Simulation summary

CeCu3Mn4O12 in Im-3, cubic | r2SCAN | net spin moment 0.51 μB per atom
ordered AlSb0.5As0.5 in I-42d, tetragonal | the study of doping limits (r2SCAN+rVV10, against HSE06's band edges) | p-type doping limit above the VBM -0.41 eV | n-type pinning energy below the CBM -0.29 eV | lower of the n-type and p-type doping limits -0.41 eV
Li8PbCd4Sn3Te16 in Pm, monoclinic, Ag_i defect | r2SCAN+rVV10 (remark: with one Li atom pushed out of its site, may include the filling of a band) | binding energy of a single interstitial Ag atom -0.33 eV
ordered W0.5Mo0.5O3 (11-20) in R3m, rhombohedral | r2SCAN | γ_surf 0.75 J m-2
Ba4BiAuGa6Se10S6 in Pm | r2SCAN | calculated density 4.84 g/cc | decomposition energy (negative if stable) 80 meV/atom | atomisation energy per atom 3.79 eV/atom
NaGdZn6V16O48 in P1, triclinic | r2SCAN | shear modulus G 38 GPa | Young's modulus E 97 GPa
Y7Zr8N16 (0001) in R-3m, rhombohedral | PBEsol | γ_surf 0.64 J m-2
Cs2CuMnSe2S2 in Fdd2, orthorhombic | r2SCAN (remark: the magnetic order is undecided) | net spin moment 0.25 μB per atom